{"compound": "triclinic rhodium fluoride (Rh2F13)", "space_group": "#2", "method": "DFT-r2SCAN", "density [g/cm³]": 3.53, "energy above competing phases [meV/atom]": 55, "cohesive energy [eV/atom]": 2.76}
{"compound": "orthorhombic chromium manganese cobalt phosphide (Cr2MnCoP2)", "space_group": "#26", "method": "DFT-r2SCAN", "volume [Å³/atom]": 12}
{"compound": "triclinic NaScSbBr7", "space_group": "#2", "method": "r2SCAN+rVV10", "theoretical band gap [eV]": 3.1}
{"compound": "trigonal SrBe2(PO4)2", "space_group": "#147", "method": "G0W0 from r2SCAN", "theoretical excess of the least direct gap over the band gap by G0W0, before the exciton [eV]": 0.33}
{"compound": "tetragonal europium titanium tantalum oxide (Eu2TiTaO6)", "space_group": "#123", "method": "DFT-r2SCAN", "largest atomic moment [μB]": 6.80, "magnetisation [T]": 1.27, "size of the spin polarisation at Fermi level [%]": 3, "lead of parallel spins over the best other order [meV per magnetic atom]": 6}
{"compound": "monoclinic CsVP2S7", "space_group": "#5", "method": "DFT-r2SCAN", "theoretical band gap [eV]": 0.9}
{"compound": "Rb2Sb4S7", "space_group": "P21/c", "method": "r2SCAN+rVV10", "theoretical band gap [eV]": 1.5}
{"compound": "orthorhombic Bi2O2S", "space_group": "#58", "method": "DFT-HSE06", "theoretical least direct gap [eV]": 2.04, "theoretical band gap with spin-orbit coupling [eV]": 1.26}